Simulation summary

Q: What does r²SCAN+rVV10 give for the reaction [C8H17S]* + Ru(tmm)(CO)3 → [C8H17S]Ru(tmm)(CO)2* + CO (Ru(tmm)(CO)3 = tricarbonyl(trimethylenemethane)ruthenium) at a full inhibitor layer of 1-octanethiol (bound by OctSH → C8H17S* + ½ H2; 5.7 per nm²) on bare ruthenium(0001) (cell footprint 1.57 nm²) (remark: not checked against measurements; from a constrained structure, not a true saddle)?
A: The ΔE‡ relative to the separated reactants is 3.03 eV and the activation barrier from the adsorbed state is 3.34 eV.

Task: estimate the rev-vdW-DF2//r²SCAN+rVV10 result for the reaction SiH3(NSi2H6) → SiH3(NSi2H6)* (between the inhibitors) at a full inhibitor layer of aniline (bound by aniline → C6H6N* + ½ H2; 2.7 per nm²) on bare W(110) (1.48 nm² cell) (remark: not checked against measurements; the inhibitors move aside, over an unknown barrier; the top may be a constrained point on the way into the layer).
Answer: ΔE‡ relative to the separated reactants -0.29 eV and activation barrier from the adsorbed state 0.32 eV

Task: estimate the ωB97M-V//r²SCAN+rVV10 result for the reaction Ru(tmm)(CO)3 → Ru(tmm)(CO)2* + CO (Ru(tmm)(CO)3 = tricarbonyl(trimethylenemethane)ruthenium) at a full inhibitor layer of 1,3-diisopropylimidazol-2-ylidene (bound by IiPr + H* → C9H17N2*; 0.7 per nm²) on amorphous SiO2 with 4.1×10¹⁴ OH/cm² (cell footprint 1.45 nm²) (remark: not checked against measurements; an unconfirmed saddle; one patch of a glass that a learned potential made; the slab has a lower form).
Answer: ΔE‡ relative to the separated reactants 1.02 eV, activation barrier from the adsorbed state 1.74 eV and shift of the transition-state energy by the inhibitor, inhibited less uninhibited surface, each at its best site 0.19 eV

Q: What does r²SCAN+rVV10 give for the reaction Si3H8 → SiH(SiH3)2* + H* (with one of the surface's OH pulled off it and onto the Si in the product's settled form, so that the unit has no bond to the surface) on amorphous Al2O3 with 7.2 OH per nm² (1.11 nm² cell) (remark: this method missed its lab check on barriers; a higher saddle may lie on the way; one patch of a glass that a learned potential made; the slab has a lower form)?
A: The ΔE‡ relative to the separated reactants is 0.66 eV.

Q: What does optB88-vdW//r²SCAN+rVV10 give for the reaction Ru(EtCp)2 → C14H17Ru* + H* (by C-H scission; Ru(EtCp)2 = bis(ethylcyclopentadienyl)ruthenium) at a full inhibitor layer of butanethiol (bound by BuSH → C4H9S* + ½ H2; 5.9 per nm²), less one molecule per cell, on bare copper(100) (cell footprint 1.01 nm²) (remark: not checked against measurements; a higher saddle may lie on the way; the reference layer relaxed to a lower form)?
A: The ΔE‡ relative to the separated reactants is 1.47 eV and the shift of the transition-state energy by the inhibitor, inhibited less uninhibited surface, each at its best site is 1.34 eV.

Q: What does rev-vdW-DF2//r²SCAN+rVV10 give for the reaction Ru(cymene)(chd) → Ru(chd)* + cymene* (Ru(cymene)(chd) = (1,3-cyclohexadiene)(p-cymene)ruthenium) at a full inhibitor layer of acetylacetone (enol) (bound by Hacac → C5H7O2* + ½ H2; 3.4 per nm²) on pristine TiN(100) (cell footprint 1.78 nm²) (remark: not checked against measurements; a structure isn't fully relaxed; a surface atom is drawn up, over an unknown barrier; the top may be a constrained point on the way into the layer)?
A: The ΔE‡ relative to the separated reactants is 7.03 eV and the shift of the transition-state energy by the inhibitor, inhibited less uninhibited surface, each at its best site is 7.01 eV.

Task: estimate the rev-vdW-DF2//r²SCAN+rVV10 result for the reaction C2H5O* + H2O → EtOH + OH* at a full inhibitor layer of ethanol (bound by EtOH → C2H5O* + ½ H2; 5.4 per nm²) on bare cobalt(0001) (cell footprint 1.47 nm²) (remark: r2SCAN+rVV10 missed its lab check on layers' densities and losses; the top comes before the co-reactant splits).
Answer: ΔE‡ relative to the separated reactants 0.25 eV

Task: estimate the rev-vdW-DF2//r²SCAN+rVV10 result for the reaction MoCl5 → MoCl4* + Cl* at a full inhibitor layer of butanethiol (bound by BuSH → C4H9S* + ½ H2; 6.5 per nm²) on pristine NiAl(110) (cell footprint 0.92 nm²) (remark: not checked against measurements; a higher saddle may lie on the way; a surface atom is drawn up, over an unknown barrier; an unconfirmed saddle; the inhibitors move aside, over an unknown barrier).
Answer: ΔE‡ relative to the separated reactants 0.90 eV

Q: What does HSE06-D3(BJ)//r²SCAN+rVV10 give for the reaction O-H* + Hf(NMe2)4 → O-Hf(NMe2)3* + HNMe2 (Hf(NMe2)4 = tetrakis(dimethylamido)hafnium) at a full inhibitor layer of FC6H4NH2 (bound by FC6H4NH2 + OH* → C6H5NF* + H2O; 3.3 per nm²), less one molecule per cell, on amorphous HfO2 with 6.7×10¹⁴ OH/cm² (cell footprint 1.19 nm²) (remark: not checked against measurements; one patch of a glass that a learned potential made)?
A: The ΔE‡ relative to the separated reactants is -0.58 eV, the activation barrier from the adsorbed state is 0.73 eV, the shift of the transition-state energy by the inhibitor, inhibited less uninhibited surface, each at its best site is 1.48 eV, the reaction energy with the products still adsorbed, referenced to the separated reactants is -1.61 eV and the reaction energy to the fully separated products, referenced to the separated reactants is -1.58 eV.

Q: What does r²SCAN+rVV10 give for the reaction Ge-H* + MoOCl4 → Ge-(MoOCl4·H)* on Ge(100)-(2×1):H with one H per dimer atom (cell footprint 1.28 nm²) (remark: this method missed its lab check on barriers; a higher saddle may lie on the way)?
A: The ΔE‡ relative to the separated reactants is 0.07 eV.

Q: What does HSE06-D3(BJ)//r²SCAN+rVV10 give for the reaction O-[C3H9Si]* + MoO2Cl2 → O-MoOCl2(O[C3H9Si])* at a full inhibitor layer of (dimethylamino)trimethylsilane (bound by SiMe3(NMe2) + H* → SiC3H9* + C2H7N; 2.8 per nm²), less one molecule per cell, on OH-terminated wurtzite ZnO(0001) with a bridging hydroxyl density of 5.6 nm⁻² (cell footprint 1.44 nm²) (remark: not checked against measurements; an unconfirmed saddle; other bonds change too; the polar slab has an unscreened field)?
A: The ΔE‡ relative to the separated reactants is -0.15 eV and the activation barrier from the adsorbed state is 2.41 eV.

Task: estimate the rev-vdW-DF2//r²SCAN+rVV10 result for the reaction C5H7O2* + H2O → Hacac + OH* at a full inhibitor layer of acetylacetone (enol) (bound by Hacac → C5H7O2* + H*; 2.6 per nm²) on pristine C54-TiSi2(001) (cell footprint 1.57 nm²) (remark: r2SCAN+rVV10 missed its lab check on layers' densities and losses; the slab has a lower form).
Answer: ΔE‡ relative to the separated reactants 0.10 eV and reaction energy to the fully separated products, referenced to the separated reactants 1.33 eV

Q: What does r²SCAN+rVV10 give for the reaction [C9H21NO3Si]H* + Ru(EtCp)2 → [C9H21NO3Si]Ru(EtCp)* + EtCpH (Ru(EtCp)2 = bis(ethylcyclopentadienyl)ruthenium) at a full inhibitor layer of (3-aminopropyl)triethoxysilane (bound by APTES → SiC9H22NO3* + H*; 1.7 per nm²), less one molecule per cell, on amorphous Si3N4 with 4.3×10¹⁴ cm⁻² NH2 and 4.3×10¹⁴ cm⁻² NH (cell footprint 1.16 nm²) (remark: not checked against measurements; its edge-sharing tetrahedra may be unusually reactive; one patch of a glass that a learned potential made; the slab has a lower form)?
A: The ΔE‡ relative to the separated reactants is 2.14 eV, the activation barrier from the adsorbed state is 3.34 eV, the reaction energy with the products still adsorbed, referenced to the separated reactants is 1.75 eV and the reaction energy to the fully separated products, referenced to the separated reactants is 2.44 eV.

Task: estimate the r²SCAN+rVV10 result for the reaction MoO2Cl2 → MoOCl2* + O* at a full inhibitor layer of aniline (bound by aniline → C6H6N* + H*; 2.7 per nm²), less one molecule per cell, on adsorbate-free (010) face of NiSi (Miller indices referred to the Pnma cell with b shortest) (cell footprint 1.13 nm²) (remark: not checked against measurements; the slab has a lower form).
Answer: ΔE‡ relative to the separated reactants -2.10 eV, activation barrier from the adsorbed state 0.86 eV, shift of the transition-state energy by the inhibitor, inhibited less uninhibited surface, each at its best site 0.36 eV and reaction energy with the products still adsorbed, referenced to the separated reactants -2.45 eV

Q: What does optB88-vdW//r²SCAN+rVV10 give for the reaction O-H* + MoO2Cl2 → O-MoO2Cl* + HCl at a full inhibitor layer of ethanol (bound by EtOH + OH* → C2H5O* + H2O; 3.4 per nm²) on amorphous MoO3, OH coverage 4.1 nm⁻² (native MoOx model) (cell footprint 1.46 nm²) (remark: not checked against measurements; from a constrained structure, not a true saddle; one patch of a glass that a learned potential made)?
A: The ΔE‡ relative to the separated reactants is 0.02 eV, the activation barrier from the adsorbed state is 0.88 eV and the shift of the transition-state energy by the inhibitor, inhibited less uninhibited surface, each at its best site is 0.03 eV.

Task: estimate the r²SCAN+rVV10 result for the reaction O-H* + MoCl5 → O-MoCl4* + HCl at a full inhibitor layer of (dimethylamino)trimethylsilane (bound by SiMe3(NMe2) + H* → SiC3H9* + C2H7N; 2.3 per nm²) on hydroxylated rutile SnO2(110), with 4.7 terminal OH and 4.7 bridging OH per nm² (1.29 nm² cell) (remark: not checked against measurements; a higher saddle may lie on the way; from a constrained structure, not a true saddle; sensitive to the slab's thickness).
Answer: ΔE‡ relative to the separated reactants 1.46 eV, activation barrier from the adsorbed state 1.86 eV and shift of the transition-state energy by the inhibitor, inhibited less uninhibited surface, each at its best site 2.65 eV